formula; space group; theory; heat of formation [eV atom⁻¹]; lab value
La3Y intermetallic; Pm-3m, #221; r²SCAN+rVV10; 0.0; -
Mg3Ga2As4; C2; r²SCAN+rVV10; -0.5; -
sodium lithium titanium selenide NaLiTiSe3; Cm, #8; DFT (r2SCAN); -1.3; -
Li2Au3Sn; P-3m1; DFT (r2SCAN); -0.4; -
scandium cadmium oxide Sc3CdO; Pm-3m, #221; DFT (r2SCAN); -1.5; -
LiICl4; P4/n, #85; r²SCAN+D4; -0.9; -
β-PdH; -; DFT (r2SCAN); -0.1; -
silver iron gallium telluride AgFe2GaTe4; I-42m, #121; r²SCAN+rVV10; -0.1; -
palladium niobium selenide PdNb2Se5; C2/m, #12; r²SCAN+rVV10; -0.9; -
MgBeF4; Cmcm; r²SCAN+rVV10; -3.7; -
SrPmAlO4; I4mm; DFT (r2SCAN); -3.5; -
thorium oxide ThO; Fm-3m, #225; DFT (r2SCAN); -2.8; -
actinium tantalum oxide AcTaO4; C2/c, #15; DFT (r2SCAN); -3.5; -
calcium silver sulfide CaAg2S2; P-3m1, #164; DFT (r2SCAN); -1.0; -
Hg8Sb3O4F15; P1, #1; DFT (r2SCAN); -1.7; -
lanthanum hydride LaH3; P6_3cm, #185; DFT (r2SCAN); -0.7; -
palladium bromide PdBr2; C2/m, #12; r²SCAN+rVV10; -0.4; PdBr2 (P21/c): formation enthalpy = -104.2 kJ/mol, or -0.36 eV/atom (298 K)
LiB2C2; Pmm2, #25; DFT (r2SCAN); -0.1; -
ordered Zn2Ga0.5Al0.5; P6_3/mmc, #194; DFT-PBEsol; 0.0; -
Lu2C2Te; C2/m, #12; r²SCAN+rVV10; -0.9; -
lithium calcium nitride LiCa3N; Pm-3m, #221; DFT (r2SCAN); -0.5; -
rhodium iridium carbide Rh2Ir7C; P-3m1, #164; DFT (r2SCAN); 0.2; -
lutetium zinc aluminum hydride LuZnAlH; P4/nmm, #129; DFT (r2SCAN); -0.5; -
PtIn10 intermetallic; P4/mmm, #123; DFT (r2SCAN); -0.1; -
ScCoAl2; Fm-3m; DFT (r2SCAN); -0.3; -
sodium gold sulfide NaAuS2; C2/m, #12; DFT (r2SCAN); -0.6; -
CaPbSb2Br4; P2_1/m, #11; r²SCAN+rVV10; -1.2; -
Mg3ScO3N; P4/mmm, #123; hybrid DFT (HSE06); -2.6; -
ScMg6 intermetallic; R-3m, #166; DFT (r2SCAN); 0.0; -
Ca2IBrF2; P4mm, #99; vdW-DF3-opt2; -3.0; -
magnesium indium sulfide MgIn2S4; Imma, #74; DFT (r2SCAN); -1.0; -
LaYAu2 intermetallic; Amm2, #38; DFT (r2SCAN); -0.9; -